{"compound": "dual cation-doped m-HfO2 (P21/c) with Y on 3.12% and Sc on 3.12% of cation sites and charge-compensating vacancies on 1.56% of O sites", "system": "fully relaxed, single Hf30YScO63 SQS", "method": "GGA-PBEsol", "remark": "not checked against measurements", "smallest pseudocubic lattice constant [Å]": 5.113, "second-longest pseudocubic lattice parameter [Å]": 5.181, "longest pseudocubic axis [Å]": 5.275}
{"compound": "gaseous α-terpinene", "system": "name: 1-isopropyl-4-methyl-1,3-cyclohexadiene", "method": "ωB97M-V//ωB97X-D3(BJ)", "vertical ionization potential [eV]": 7.53, "AIE [eV]": 7.26}
{"compound": "HCHO(ads) → CH2(ads) + O(ads) on Si-terminated tetragonal WSi2(112)", "method": "harmonic transition-state theory on optB88-vdW//rev-vdW-DF2", "remark": "the same calculation in rev-vdW-DF2 missed its lab check on barriers; the surface itself rearranges", "log10(kf/s⁻¹) at 200 °C": 5.5, "log10(kf/s⁻¹) at 300 °C": 6.9, "log10(kf/s⁻¹) at 400 °C": 7.8, "log10 of the site-normalized backward rate constant in s⁻¹ at unit coverages, 300 °C": -1.3, "log10 of the fraction of gas-phase collisions with the surface that lead to reaction at 300 °C": 0.0}
{"compound": "gas-phase dissociative ionization e⁻ + Et2O → CH3CH2OCH2⁺ + CH3 + 2 e⁻", "system": "parent molecule: diethyl ether", "method": "ωB97M-V//ωB97X-D3(BJ)", "thermochemical threshold at 0 K [eV]": 10.41}
{"compound": "ligand loss from Ta(N(CH3)2)3* to give Ta(N(CH3)2)2* and N(CH3)2* on aluminum-terminated Al3Ta(110)", "method": "rev-vdW-DF2", "remark": "this method missed its lab check", "activation energy (Ea) relative to the adsorbed reactant state [eV]": 1.01}
{"compound": "the aqueous cleavage of the Si-N bond of Si(NH2)2(OH)-NH2 (a cluster model of silicon nitride) by water (helped by H3PO4)", "system": "3 further explicit waters, etchant at 1 mol/L, a second alternative to the lowest path found, associative path", "method": "LC-ωPBE-D3(BJ)/SMD//B3LYP-D4", "remark": "this method missed its lab check; ωB97M-V's Si-N barriers are far below those from measured etch rates", "largest free energy barrier at 25 °C measured from the reactants or any preceding minimum [kJ mol⁻¹]": 39.6}
{"compound": "otherwise adsorbate-free Si(001)-(2×1)", "system": "reaction SiH2Cl* → SiH2* + Cl* (decomposition of an adsorbed fragment; the group's Cl moves to a surface Si atom that is three or more bonds from its site, and its Si atom bonds to a surface Si atom that is two bonds from its site) at the two atoms of one dimer (Si-SiH2Cl and Si-Cl), 2.36 nm² slab cell", "method": "r²SCAN+rVV10", "remark": "this method missed its lab check on barriers; a state with two lone dangling bonds may have a lower, spin-polarized form", "activation barrier [eV]": 0.63, "activation energy for the back reaction [eV]": 1.31}
{"compound": "clean Ir(111)", "system": "C atom (bonded to 3 H and C) of intact adsorbed EtCOOH, adsorption density 0.98 nm⁻²", "method": "PBEsol ΔSCF on r²SCAN+rVV10 geometries", "remark": "not checked against measurements; the hole is probably overscreened in this small cell", "C 1s core-electron binding energy shift (ΔCEBE) from C bonded to 3 H and C in an isolated EtCOOH molecule, with the adsorbate-free slab's work function added [eV]": -0.12}
{"compound": "Al substituted at the Ti position in non-crystalline TiB2", "system": "mean of the per-site values", "method": "r²SCAN", "remark": "a learned potential made the glass", "net Bader charge of Al [e]": 2.12, "Bader volume of Al [Å³]": 5.5, "local magnetic moment of Al [μ_B]": 0.0, "distance between Al and the closest atom [Å]": 2.24}
{"compound": "Rh2Si", "space_group": "Pnma", "system": "(111) face, outer planes as cut: Rh/Rh/Si/Si at depths of 0.0/0.2/0.8/1.0 Å, axes: 5.5 × 3.9 × 7.4 Å", "method": "r²SCAN+rVV10//rev-vdW-DF2", "remark": "not checked against measurements", "surface energy γ (at mid-range chemical potentials) [J m-2]": 2.5}
{"compound": "Ru(acac)2(CO)2/B2H6 thermal ALD process for Ru on Ru(10-15)", "system": "doses: 10 Pa for 2 s then 100 Pa for 10 s, with 5 s purges, acac: acetylacetonate", "method": "a mean-field microkinetic model on RPBE//rev-vdW-DF2 (worse than guessing on published processes)", "remark": "this model missed its lab check; every site acts as a step edge in the model; the precursor already loosens a ligand as it lands; the model has no sink for the precursor's carbon, so any that stays limits growth; saturation is unsure, as dense layers rebuild the surface; no growth of Ru, with solid B favoured; that may be false, as this functional puts deposition too far uphill", "net growth per cycle (GPC) of Ru at 100 °C [atoms/nm²]": 0.00, "net growth per cycle (GPC) of Ru at 200 °C [atoms/nm²]": 0.00, "net growth per cycle (GPC) of Ru at 300 °C [atoms/nm²]": 0.00, "net growth per cycle (GPC) of Ru at 400 °C [atoms/nm²]": 0.00}
{"compound": "NiSi2", "space_group": "Fm-3m", "system": "antisite disorder, long-range order parameter 0.74, where 1 is ordered and 0 random", "method": "r²SCAN on PBEsol geometries", "N(EF) [states/(eV atom)]": 0.27, "total energy per atom referenced to the perfect lattice [eV per atom]": 0.137}
{"compound": "SiF3-OB(OH)2 + OH⁻ reaction in water (Si–O cleavage, borosilicate glass cluster model)", "system": "associative attack at 1 molar etchant, with 3 more water molecules included explicitly", "method": "DLPNO-CCSD(T)/CBS//B3LYP-D4 plus ωB97M-V/SMD solvation", "remark": "this method missed its lab check", "free energy of the pre-reaction complex with respect to the isolated reactants at 25 °C [kJ mol⁻¹]": -20.7, "Gibbs free energy of the first transition state (Si-O bond formation and H transfer) relative to the separated reactants at 25 °C [kJ mol⁻¹]": -1.8, "G(first intermediate, adduct) − G(separated reactants) at 25 °C [kJ mol⁻¹]": -83.0, "Gibbs free energy of TS2 (Si–O bond formation) relative to the separated reactants at 25 °C [kJ mol⁻¹]": -45.2, "G_rel of intermediate 2 (adduct, 25 °C, reference: reactants at infinite separation) [kJ mol⁻¹]": -53.2, "relative Gibbs energy of transition state 3 (Si-O cleavage and 3 H transfers, separated reactants = 0, 25 °C) [kJ mol⁻¹]": -4.7}
{"compound": "reaction HI* → H* + I* on Al/Ni-terminated NiAl(110) precovered with 10.7 O per nm²", "system": "simulation cell of 0.94 nm² in the surface plane", "method": "harmonic transition-state theory on RPBE//rev-vdW-DF2", "remark": "the surface itself rearranges; an adsorbed state may be short-lived; the saddle is mainly another motion than the bond's breaking; the reactant is unbound in this method, so this means little", "log10(kf/s⁻¹) at 200 °C": 12.7, "log10(kf/s⁻¹) at 300 °C": 12.8, "log10(kf/s⁻¹) at 400 °C": 12.9}
{"compound": "WS2 (2H polytype, P63/mmc) containing 3.7×10²⁰ Ta atoms per cm³ on 2% of its W lattice sites", "system": "layered bulk, neutral dopants in a periodic supercell, undoped r2SCAN+rVV10 lattice parameters, without SOC", "method": "TASK on r²SCAN+rVV10 geometries", "remark": "not checked against measurements", "Fermi level position below the valence band maximum [eV]": 0.256, "energy difference between the conduction band edge and the Fermi level (Ec − EF) [eV]": 1.595}
{"compound": "gaseous NiH(dmap)⁺", "system": "cation of: (1-dimethylamino-2-propoxo)hydridonickel", "method": "ωB97M-V//ωB97X-D3(BJ)", "GS spin multiplicity": 2}